Computed values

With DFT-r2SCAN, we obtain for Ba2Sr3Al6 (P-6m2) a plasma frequency of 2.23 eV, a rms Fermi velocity of 2.92 ×10⁵ m/s, a resistivity times mean free path of 33.2 ×10⁻¹⁶ Ω m², a lowest plasma frequency of 2.21 eV, a highest plasma frequency of 2.24 eV and a resistivity times mean free path along best axis of 32.1 ×10⁻¹⁶ Ω m². Calculations on Pt5Sc (C2/m, no. 12) with DFT-r2SCAN yield a plasma frequency of 3.72 eV, a rms Fermi velocity of 3.11 ×10⁵ m/s, a resistivity times mean free path of 12.9 ×10⁻¹⁶ Ω m², a lowest plasma frequency of 3.14 eV, a highest plasma frequency of 4.25 eV and a resistivity times mean free path along best axis of 10.9 ×10⁻¹⁶ Ω m². Calculations on Pt9Y2Ca (R-3m, no. 166) with DFT-r2SCAN yield a plasma frequency of 3.67 eV, a rms Fermi velocity of 3.63 ×10⁵ m/s, a resistivity times mean free path of 14.3 ×10⁻¹⁶ Ω m², a lowest plasma frequency of 2.90 eV, a highest plasma frequency of 4.00 eV and a resistivity times mean free path along best axis of 12.5 ×10⁻¹⁶ Ω m². Calculations on Ca3TlI8 (R-3m, no. 166) with r²SCAN+rVV10 yield a plasma frequency of 1.23 eV, a rms Fermi velocity of 2.65 ×10⁵ m/s, a resistivity times mean free path of 88.6 ×10⁻¹⁶ Ω m², a lowest plasma frequency of 0.93 eV, a highest plasma frequency of 1.36 eV and a resistivity times mean free path along best axis of 73.9 ×10⁻¹⁶ Ω m². With DFT-r2SCAN, we obtain for GaRhV (P63/mmc, no. 194) a plasma frequency of 3.44 eV, a rms Fermi velocity of 3.30 ×10⁵ m/s, a resistivity times mean free path of 14.6 ×10⁻¹⁶ Ω m², a lowest plasma frequency of 1.75 eV, a highest plasma frequency of 4.02 eV and a resistivity times mean free path along best axis of 11.0 ×10⁻¹⁶ Ω m². With DFT-r2SCAN, we obtain for RhNi4La2Sb3 (P-4m2, no. 115) a plasma frequency of 3.09 eV, a rms Fermi velocity of 2.73 ×10⁵ m/s, a resistivity times mean free path of 14.9 ×10⁻¹⁶ Ω m², a lowest plasma frequency of 2.02 eV, a highest plasma frequency of 3.50 eV and a resistivity times mean free path along best axis of 11.9 ×10⁻¹⁶ Ω m². With DFT-r2SCAN, we obtain for AlPtRhNi (I-4m2, no. 119) a plasma frequency of 5.23 eV, a rms Fermi velocity of 5.03 ×10⁵ m/s, a resistivity times mean free path of 12.2 ×10⁻¹⁶ Ω m², a lowest plasma frequency of 4.66 eV, a highest plasma frequency of 6.20 eV and a resistivity times mean free path along best axis of 9.66 ×10⁻¹⁶ Ω m². With DFT-r2SCAN, we obtain for Y2Zr3Ga4 (P21/c) a plasma frequency of 1.54 eV, a rms Fermi velocity of 1.87 ×10⁵ m/s, a resistivity times mean free path of 41.6 ×10⁻¹⁶ Ω m², a lowest plasma frequency of 1.36 eV, a highest plasma frequency of 1.70 eV and a resistivity times mean free path along best axis of 34.3 ×10⁻¹⁶ Ω m². With DFT-r2SCAN, we obtain for Sn2CuPdMg2Li2 (P-4m2, no. 115) a plasma frequency of 4.93 eV, a rms Fermi velocity of 8.82 ×10⁵ m/s, a resistivity times mean free path of 19.2 ×10⁻¹⁶ Ω m², a lowest plasma frequency of 4.48 eV, a highest plasma frequency of 5.14 eV and a resistivity times mean free path along best axis of 17.5 ×10⁻¹⁶ Ω m². With DFT-r2SCAN, we obtain for In2Pd8Mg (C2/m, no. 12) a plasma frequency of 4.51 eV, a rms Fermi velocity of 5.87 ×10⁵ m/s, a resistivity times mean free path of 15.4 ×10⁻¹⁶ Ω m², a lowest plasma frequency of 4.12 eV, a highest plasma frequency of 5.03 eV and a resistivity times mean free path along best axis of 13.1 ×10⁻¹⁶ Ω m². With r²SCAN+rVV10, we obtain for AgCu3Ba2Sb4 (P-4m2, no. 115) a plasma frequency of 4.37 eV, a rms Fermi velocity of 7.40 ×10⁵ m/s, a resistivity times mean free path of 20.4 ×10⁻¹⁶ Ω m², a lowest plasma frequency of 2.37 eV, a highest plasma frequency of 5.09 eV and a resistivity times mean free path along best axis of 15.4 ×10⁻¹⁶ Ω m². With DFT-r2SCAN, we obtain for Co4Ce2GeP3 (P-4m2, no. 115) a plasma frequency of 3.08 eV, a rms Fermi velocity of 3.21 ×10⁵ m/s, a resistivity times mean free path of 17.9 ×10⁻¹⁶ Ω m², a lowest plasma frequency of 1.34 eV, a highest plasma frequency of 3.65 eV and a resistivity times mean free path along best axis of 12.8 ×10⁻¹⁶ Ω m². Calculations on antifluorite dirhodium phosphide with DFT-r2SCAN yield a plasma frequency of 6.88 eV, a rms Fermi velocity of 9.14 ×10⁵ m/s and a resistivity times mean free path of 9.57 ×10⁻¹⁶ Ω m². Calculations on PbTi2C MAX phase with DFT-r2SCAN yield a plasma frequency of 4.45 eV, a rms Fermi velocity of 4.76 ×10⁵ m/s, a resistivity times mean free path of 12.8 ×10⁻¹⁶ Ω m², a lowest plasma frequency of 2.45 eV, a highest plasma frequency of 5.17 eV and a resistivity times mean free path along best axis of 9.54 ×10⁻¹⁶ Ω m². Calculations on Al4Pt2Sr (Pnma, no. 62) with DFT-r2SCAN yield a plasma frequency of 4.04 eV, a rms Fermi velocity of 5.83 ×10⁵ m/s, a resistivity times mean free path of 18.4 ×10⁻¹⁶ Ω m², a lowest plasma frequency of 2.01 eV, a highest plasma frequency of 5.88 eV and a resistivity times mean free path along best axis of 9.25 ×10⁻¹⁶ Ω m². With DFT-r2SCAN, we obtain for Os2K3P3 (P21/m, no. 11) a plasma frequency of 1.58 eV, a rms Fermi velocity of 1.86 ×10⁵ m/s, a resistivity times mean free path of 41.5 ×10⁻¹⁶ Ω m², a lowest plasma frequency of 0.44 eV, a highest plasma frequency of 2.40 eV and a resistivity times mean free path along best axis of 20.1 ×10⁻¹⁶ Ω m². Calculations on Ta4ZrS8 (P63/mmc, no. 194) with DFT-r2SCAN yield a plasma frequency of 0.49 eV, a rms Fermi velocity of 1.59 ×10⁵ m/s, a resistivity times mean free path of 450 ×10⁻¹⁶ Ω m², a lowest plasma frequency of 0.49 eV, a highest plasma frequency of 0.51 eV and a resistivity times mean free path along best axis of 391 ×10⁻¹⁶ Ω m². Calculations on SrNiSn2 (R-3m) with DFT-r2SCAN yield a plasma frequency of 4.43 eV, a rms Fermi velocity of 7.39 ×10⁵ m/s, a resistivity times mean free path of 18.8 ×10⁻¹⁶ Ω m², a lowest plasma frequency of 3.38 eV, a highest plasma frequency of 4.87 eV and a resistivity times mean free path along best axis of 15.8 ×10⁻¹⁶ Ω m². With DFT-r2SCAN, we obtain for CaCuAuSi2 (I-4m2) a plasma frequency of 5.60 eV, a rms Fermi velocity of 9.08 ×10⁵ m/s, a resistivity times mean free path of 14.5 ×10⁻¹⁶ Ω m², a lowest plasma frequency of 5.36 eV, a highest plasma frequency of 6.05 eV and a resistivity times mean free path along best axis of 12.5 ×10⁻¹⁶ Ω m². Calculations on In4AuEu (Cmcm, no. 63) with DFT-r2SCAN yield a plasma frequency of 3.84 eV, a rms Fermi velocity of 6.51 ×10⁵ m/s, a resistivity times mean free path of 23.6 ×10⁻¹⁶ Ω m², a lowest plasma frequency of 3.49 eV, a highest plasma frequency of 4.18 eV and a resistivity times mean free path along best axis of 21.3 ×10⁻¹⁶ Ω m². With DFT-r2SCAN, we obtain for AgCu2SbSe4 (I-42m) a plasma frequency of 0.43 eV, a rms Fermi velocity of 2.08 ×10⁵ m/s, a resistivity times mean free path of 580 ×10⁻¹⁶ Ω m², a lowest plasma frequency of 0.41 eV, a highest plasma frequency of 0.45 eV and a resistivity times mean free path along best axis of 555 ×10⁻¹⁶ Ω m². Calculations on SrAu2Ga2 (P4/nmm) with DFT-r2SCAN yield a plasma frequency of 5.25 eV, a rms Fermi velocity of 7.46 ×10⁵ m/s, a resistivity times mean free path of 13.7 ×10⁻¹⁶ Ω m², a lowest plasma frequency of 3.83 eV, a highest plasma frequency of 5.83 eV and a resistivity times mean free path along best axis of 10.8 ×10⁻¹⁶ Ω m². Calculations on CoZrMg2 (P4mm, no. 99) with DFT-r2SCAN yield a plasma frequency of 3.64 eV, a rms Fermi velocity of 4.74 ×10⁵ m/s, a resistivity times mean free path of 19.3 ×10⁻¹⁶ Ω m², a lowest plasma frequency of 2.75 eV, a highest plasma frequency of 4.01 eV and a resistivity times mean free path along best axis of 16.1 ×10⁻¹⁶ Ω m². Calculations on Ga3Ca2Sr2 (C2/m, no. 12) with DFT-r2SCAN yield a plasma frequency of 3.45 eV, a rms Fermi velocity of 4.81 ×10⁵ m/s, a resistivity times mean free path of 22.6 ×10⁻¹⁶ Ω m², a lowest plasma frequency of 2.09 eV, a highest plasma frequency of 4.66 eV and a resistivity times mean free path along best axis of 14.2 ×10⁻¹⁶ Ω m².